First-principles data

tetragonal Ti2Ta2GeSi in P4mm, tetragonal, shear strain of +2.25% between the [110] and [001] directions by PBEsol -> calculated band gap Eg 0.00 eV